Computed values

According to MACE-MPA-0+D3(BJ) (machine-learned potential), Li3NbS2Se2 [Cc] (Cc order with 53% unlike pairs) (remark: doubtful: a label or description may not fit the structure that was computed) has an energy relative to the Cmm2 ordering of 1.246 meV per atom.
At the HSE03 level, In2Ga2PAs3 [Cmm2, orthorhombic] (P1 ordered phase, 67% dissimilar pairs) (remark: doubtful: it includes the strain energy of another functional's geometry) shows an energy relative to the Cmm2 ordering of 0.548 meV per atom.
At the r2SCAN level, Cu3VSe2Te2 [Cmm2, orthorhombic] (ordered P1 structure) shows an energy relative to the Cmm2 ordering of 0.006 meV per atom.